Calculated properties

Formula & Case & Theory & Bader charge of the reacting Li atom in the activated complex [e] & Bader charge of the reacting F atom in the activated complex [e] & Bader charge of the reacting Si atom in the activated complex [e] & Bader charge of the reacting I atom in the activated complex [e] \\
\hline
LiF(100) & ligand transfer F* + SiI(CH3)3 → I* + SiF(CH3)3, which hands I to a top Li atom (originally bonded to 5 F), 1.18 nm² slab cell & r2SCAN+rVV10 & 0.91 & -0.93 & 2.83 & -0.66 \\